Crystal, System, Method, Remark, Binding energy Eb of the aluminum 2p3/2 level with respect to the vacuum level of the surface without adsorbates (calibrated to one measured line) [eV]
(0001) surface of AlN with three fluorine atoms for every four outermost aluminum atoms, "surface Al atom (bonded to F and 3 N; 1.7 Å below the adsorbate-free surface's top heavy atom) beside intact adsorbed NH3, coverage 1.00 per nm²", r²SCAN ΔSCF on r²SCAN+rVV10 geometries, "its lab check passed, but had no case like this; the slab has an unscreened polarization field; the slab's own field lowers the top's lines by roughly 0.55 eV against the substrate's; its calibration, in a metal, may not carry over; a bond of the surface opens", 79.83